Computed values

formula & case & functional & remark & log10 of the net rate per site in s⁻¹ at 150 °C, ignoring competing reactions & log10 of the net rate per site in s⁻¹ at 250 °C, ignoring competing reactions & log10 of the net rate per site in s⁻¹ at 350 °C, ignoring competing reactions \\
\hline
pristine TiN(100) & reaction [C5H7O2]* + Hf(NMe2)4 → NMe2* + [C5H7O2]Hf(NMe2)3* (Hf(NMe2)4 = tetrakis(dimethylamido)hafnium) at a full inhibitor layer of acetylacetone (enol) (bound by Hacac → C5H7O2* + ½ H2; 3.4 per nm²), at a gas pressure of 10 Pa, in a 1.78 nm² simulation cell & transition-state theory on optB88-vdW//r2SCAN+rVV10 & not checked against measurements; from a constrained structure, not a true saddle; its electronic state is in doubt; the final products' energy is unknown; with estimated vibrations & -41.6 & -35.1 & -30.6 \\